DFT results

Within DFT (PBEsol), the band of the Si-O stretch of OH bonded to Si (mixed with the bend of OH bonded to Si; motion of the slab's own bonds; 5 modes per cell) at the reacting site before the step O-H* + HfCp(NMe2)3 → O-Hf(NMe2)3* + CpH on low-cristobalite SiO2(101) (single-silanol coverage: 4.9 nm⁻²) (1.6 nm² per periodic cell) is found to have a mean bond distance of the stretching bonds of 1.641 Å.